Calculated properties

According to GGA-PBEsol, a cadmium-on-silicon substitution (Cd_{Si}) in low quartz (silica) (1 in 18) has a substitutional energy of 10.84 eV.
At the HSE06 hybrid DFT level, a zinc-on-indium substitution (Zn_{In}) in tetragonal Ba2InGa3Ge4 (No. 115) (1 in 4) (remark: doubtful: it includes the strain energy of another functional's geometry) shows a substitutional energy of -0.31 eV.
At the MACE-MPA-0 (machine-learned potential) level, a tantalum-on-zirconium substitution (Ta_{Zr}) in rhombohedral Zr3Mo3N4 (No. 155) (1 in 12) shows a substitutional energy of 0.77 eV.
According to HSE06 hybrid DFT, a hafnium-on-titanium substitution (Hf_{Ti}) in L12 titanium trialuminide (No. 221) (1 in 8) has a substitutional energy of 0.09 eV.
At the GGA-PBEsol level, an indium-on-tin substitution (In_{Sn}) in monoclinic Au5Ag5Sn2 (No. 12) (1 in 6) shows a substitutional energy of -0.17 eV.
According to r2SCAN meta-GGA, a sulfur-on-oxygen substitution (S_{O}) (site 1 of 4) in monoclinic GaNbO4 (gallium niobate) (No. 12) (1 in 24) has a substitutional energy of 4.18 eV.
At the GGA-PBEsol level, a tin-on-silicon substitution (Sn_{Si}) (site 1 of 6) in tetragonal PdNi2Si3 (No. 99) (1 in 24) shows a substitutional energy of 1.26 eV.
According to r2SCAN+SOC, Ca substituting for Sn in L12 Pt3Sn (Pm-3m) (1 in 8) has a substitutional energy of -1.15 eV.
At the OFR2 level, a lanthanum-on-yttrium substitution (La_{Y}) in tetragonal YSc2Al (No. 123) (1 in 8) (remark: doubtful: it includes the strain energy of another functional's geometry) shows a substitutional energy of 0.22 eV.
At the HSE06 hybrid DFT level, a fluorine-on-oxygen substitution (F_{O}) (site 1 of 7) in monoclinic Al2Ti2GeO9 (No. 12) (1 in 18) shows a substitutional energy of 0.34 eV.
According to DFT-LDA, a chlorine-on-sulfur substitution (Cl_{S}) in triclinic HfSSe (No. 2) (1 in 12) (remark: doubtful: it includes the strain energy of another functional's geometry) has a substitutional energy of -0.49 eV.
At the r2SCAN+rVV10 level, In substituting for Sn in TiRhCoSn (F-43m) (1 in 8) (remark: not the ground state) shows a substitutional energy of 0.21 eV.